- orthorhombic AgAuCl3Cs2I3 [Fmm2]: PBE (remark: doubtful: the cell and its end members may not have kept one structure) mixing energy relative to Cs2Au2I3Cl3 and Cs2Ag2I3Cl3 in the Fmm2 structure -3.216 meV atom⁻¹